CH3C(CH)N adsorbed on Co/Si-terminated CoSi(100); rev-vdW-DF2; intra-adsorbate C–N bond length: 1.39 Å
Al(N(CH3)2)(EtCp) adsorbed on Al-terminated RuAl(100); rev-vdW-DF2; intra-adsorbate C–N bond length: 1.47 Å
Al(CH3CH(CH2)CH3)(N(CH3)2) adsorbed on Al-terminated Al3Ta(110); rev-vdW-DF2; intra-adsorbate C–N bond length: 1.48 Å
SiCl3N(CH3)2 on the Si-terminated C49-TiSi2(021) surface (a < c < b); rev-vdW-DF2; intra-adsorbate C–N bond length: 1.47 Å; intra-adsorbate N–Si bond length: 1.73 Å; max. Si-Cl bond length (adsorbate): 2.06 Å
SiF3N(CH3)2 adsorbate on the Si termination of hexagonal MoSi2(10-11); rev-vdW-DF2; intra-adsorbate C–N bond length: 1.46 Å; intra-adsorbate N–Si bond length: 1.69 Å; intra-adsorbate Si–F bond length: 1.59 Å
surface-bound CH3CN on silicon-terminated CoSi2(111); rev-vdW-DF2; intra-adsorbate C–N bond length: 1.31 Å
adsorbed CH3C(CH)N on Al/Ni-terminated NiAl(110); rev-vdW-DF2; intra-adsorbate C–N bond length: 1.38 Å
Al(CH3CH(CH2)CH3)(N(CH3)2) adsorbed on Al-terminated Al3Ti(110); rev-vdW-DF2; intra-adsorbate C–N bond length: 1.48 Å